Compound & Space group & Case & Functional & Remark & Specific surface energy [J/m²] \\
\hline
In₃PSb₂ & P3̄m1, no. 164 & (112̄0) surface, d_slab = 6.0 Å & DFT-PBEsol & - & 0.62 \\
VInF₃ & C2/m, no. 12 & (010) surface, d_slab = 8.0 Å & r²SCAN+D3(BJ)-ATM & doubtful: it includes the strain energy of another functional's geometry & 0.51 \\